DFT results

When PbSnSeTe in R3m, No. 160 is calculated with vdW-DF, the calculated direct band gap is 0.836 eV. When TiTaNb5N7 in Cm, No. 8 is calculated with DFT (PBEsol), the heat of formation is -1.32 eV per atom. When ordered MgS0.875Se0.125 in P3m1, No. 156 (uniaxial strain ∥ [1-100]: +1%) is calculated with DFT (PBE), the average strain perpendicular to the loading direction is -0.334 %. We ran DFT (PBEsol) on TiTaSi4 in F222, No. 22 (+1% equibiaxial strain in (010)) and found that its V/N is 14.3 Å³/atom. We ran DFT-LDA on In4GaP5 in Imm2 and found that its CBM effective mass is 0.05 m_e. When MgCo6Ge6 in P6/mmm, No. 191 is calculated with vdW-DF-cx, the density of states within about 0.4 eV of the Fermi energy is 0.561 states/eV per atom. When a 2D sheet of SnI2 is calculated with hybrid DFT (HSE06), the ionization energy is 6.23 eV. We ran DFT-LDA on ZrP5 in Cmcm, No. 63 and found that its density of states within about 0.4 eV of the Fermi energy is 0.358 states/eV per atom.